| Compound | Space group | Case | Method | Remark | Mean transverse normal strain [%] |
|---|---|---|---|---|---|
| Ge3Si2C | P3m1 | +3% uniaxial deformation along [0001] | DFT-r2SCAN | - | -0.452 |
| CaSrNaKI6 | R3 | -2% uniaxial deformation along [11-20] | DFT-PBEsol | - | 0.774 |
| Al2NiNd | Cmcm | +1% uniaxial deformation along [001] | DFT-PBEsol | doubtful: the cells may be in different spin or electronic states, so their differences needn't come from the stated change | -0.247 |
| InNaO2 | R-3m | -2.4% uniaxial deformation along [1-100] | DFT-HSE06 | - | 0.618 |